Simulation summary

We ran DD-PBE0 on HSE06 geometries on substitutional Os on the Ga site in zinc-blende GaP (charge 0, spin 1/2, about C3v symmetry, nucleus: Os with 4 P at 2.27 to 2.30 Å, part of the defect and with the most spin) (remark: transition-metal guests' couplings missed their lab check; the orbital term is left out, and may be large; the isotropic part lacks core polarization) and found that its axial part b of the ¹⁸⁹Os hyperfine interaction (A∥ = a_iso + 2b) is 86.7 MHz.